Simulation summary

amorphous Ga-Zn mixed oxide with a molar Ga-to-Zn ratio of 1:2, Zn atom (with a share of the trapped electrons; neighbours O at 2.05, 2.07 and 2.12 Å; nearest metal Zn at 2.38 Å; 1.41 Å from the defect) at an O vacancy with one H 4.0 Å away (charge -1; as H on metal; the missing O was bonded to 1 Ga and 2 Zn; the metals nearest to the vacant site are Zn at 1.4 Å, Zn at 1.7 Å, Ga at 2.1 Å, Ga at 3.1 Å and Zn at 3.2 Å); r²SCAN ΔSCF (remark: not checked against measurements; a learned potential made the glass; metals trap two of the electrons, and in HSE06 such forms are almost never as stable as charge +1; without the cell's charged background, about 0.2 eV higher per unit of positive charge); core-level Zn 2p binding-energy shift (relative to its element's mean in the defect-free film): -0.07 eV
amorphous In-Zn oxide (In:Zn = 1:5), Zn atom (neighbours O at 1.94, 1.95 and 1.99 Å; H at 1.63 Å; nearest metal Zn at 3.00 Å; 1.64 Å from the defect) at an O vacancy holding two H (charge 0; as two H on metals; the missing O was bonded to 4 Zn; nearest metals Zn at 1.9 Å, Zn at 1.9 Å, Zn at 2.3 Å, Zn at 2.4 Å and Zn at 3.1 Å); HSE06 ΔSCF on r²SCAN geometries (remark: not checked against measurements; a learned potential made the glass); core-level Zn 2p binding-energy shift (relative to its element's mean in the defect-free film): -0.23 eV